| Crystal | Symmetry | Case | experiment | Method | Result |
|---|---|---|---|---|---|
| Ta3Ru8Al7(010) slab | Cmmm | - | - | the study of adsorption in HSE06 (starting from r2SCAN's structures) | E_ads(H) from HSE06 -0.20 eV; CO adsorption energy (HSE06) -0.58 eV; difference in adsorption energy (H minus CO) at the HSE06 level 0.38 eV |
| La2SnS5 | Pbam | - | - | r2SCAN+rVV10 | G-modulus 40 GPa; modulus of elasticity in tension 104 GPa |
| Cd3Ga2Ge3O12 garnet | - | - | - | DFT-r2SCAN | D_calc 6.46 g/cm³; signed distance to the hull of all other phases (positive above) -30 meV/atom; cohesive energy (E_coh) 4.52 eV per atom |
| NaYbAlH2F4 | P321 | - | - | DFT-r2SCAN | compression modulus 54 GPa |
| Gd16Si7O36(AsO4) | P1 | - | - | DFT-r2SCAN | signed distance to the hull of all other phases (positive above) 28 meV/atom |
| Ir13Ga12Si16 | Pm-3m | - | - | DFT-r2SCAN | enthalpy of formation -0.5 eV per atom |
| Zn23Be8PdTe32 | C2 | - | - | HSEsol | magnetic moment per atom 0.0 μB/atom |
| MgZn4O5 | I-4 | - | Zn0.8Mg0.2O (alloy, wurtzite, P63mc): optical gap = 3.75 eV (film, 300 K, nominal composition, Mg fraction 0.1725 by EDX, Tauc plot of absorption) | DFT-HSE06 | calculated electronic band gap 2.9 eV |
| Tl2ThTe3 | Pnma | (100) surface | - | r2SCAN+rVV10 | surface energy per unit area 0.2 J/m2 |
| Al4AsP3 | Pmn2_1 | - | - | DFT-r2SCAN | D_calc 2.71 g/cm³; signed distance to the hull of all other phases (positive above) 8 meV/atom; cohesive energy (E_coh) 4.13 eV per atom |
| lithium tetrasilicate (Li2Si4O9) | C2/c | - | - | DFT-r2SCAN | G-modulus 47 GPa; modulus of elasticity in tension 113 GPa |
| Co2ZnGe2 | P-3m1 | - | - | DFT-r2SCAN | D_calc 8.27 g/cm³; cohesive energy (E_coh) 3.75 eV per atom; DOS at EF 0.572 per eV per atom |